Computed values

Within HISS, Ti at the B position in c-BN (net spin moment: 1 μB for charge 0, 2 μB for charge -1) (remark: such values missed their lab check) is found to have a reorganization energy in charge state 0, from the optimized geometry of charge state -1 of 0.52 eV, a mean number of phonons emitted (Huang–Rhys factor) on relaxing in charge state 0 from the charge -1 geometry of 4.1, a ħΩ (charge 0, 0/-1 configuration coordinate) of 116 meV, a reorganization energy in charge state -1, from the optimized geometry of charge state 0 of 0.52 eV, a mean number of phonons emitted (Huang–Rhys factor) on relaxing in charge state -1 from the charge 0 geometry of 4.1 and a ħΩ (charge -1, 0/-1 configuration coordinate) of 116 meV. Cl at the As position in GaAs (net spin moment: 1 μB for charge +1, 0 μB for charge 0) was studied in HISS (remark: one charge is never the lowest (negative U); from an extrapolated curve; such values missed their lab check), where its reorganization energy in charge state +1, from the optimized geometry of charge state 0 equals 1.42 eV.